Computed values

NiAgCu₅ in R3m was studied in PET-OMat-S (machine-learned potential), where its heat of formation equals 0.09 eV atom⁻¹.
Within PBEsol, SrAl₂SnO₆ in P4/mmm is found to have a heat of formation of -2.40 eV atom⁻¹.
Within RPA@r2SCAN, PtPdGeSi in P4mm is found to have a heat of formation of -0.41 eV atom⁻¹.
Ti₂ZnN in R3̄m was studied in PBEsol, where its heat of formation equals -1.15 eV atom⁻¹.
Within r2SCAN, Ba₂TiNbO₆ in P4/mmm is found to have a heat of formation of -3.33 eV atom⁻¹.
Within r2SCAN+rVV10, Ti₂Ru₃Ni₂Al₃ in P4mm (remark: doubtful: it includes the strain energy of another functional's geometry) is found to have a heat of formation of -0.73 eV atom⁻¹.
Within TM, Ca₂Pd₃As in R3̄m (remark: doubtful: it includes the strain energy of another functional's geometry) is found to have a heat of formation of -0.73 eV atom⁻¹.
MgCd₂Y₃Au₂Ag in Ama2 was studied in HSE06 (remark: doubtful: it includes the strain energy of another functional's geometry), where its heat of formation equals -0.62 eV atom⁻¹.
C₇H₅I₂NO₂ in P1̄ was studied in r2SCAN (remark: doubtful: it includes the strain energy of another functional's geometry), where its heat of formation equals -0.14 eV atom⁻¹.
VCu₂ in Cmcm was studied in PBEsol, where its heat of formation equals 0.17 eV atom⁻¹.
Within WC, In₄AlP₃Bi₂ in I4̄m2 (remark: doubtful: it includes the strain energy of another functional's geometry) is found to have a heat of formation of -0.04 eV atom⁻¹.
Within PBEsol, HfSn₃S₄Te₄ in C2 is found to have a heat of formation of -0.48 eV atom⁻¹.